{"compound": "amorphous InGaZnO4 with 6.9 OH groups/nm²", "system": "Si atom (in C2H6Si; bonded to 2 C, and to 2 O of the surface) of the adsorbed product of the step O-H* + O-SiMe2(NMe2)* → (O)2SiMe2* + HNMe2 (earlier: SiMe2(NMe2)2 binds at O-H and loses NMe2 as HNMe2), adsorbed at an areal density of 0.86/nm²", "method": "PBEsol ΔSCF on r2SCAN+rVV10 geometries", "remark": "its lab check passed, but had no case like this; one small patch, and a learned potential made the glass; the surface is metastable, as it has a lower form; the product may have lower forms", "silicon 2p3/2 ionisation energy referred to the adsorbate-free surface's vacuum level after calibration against a single measured line [eV]": 105.45}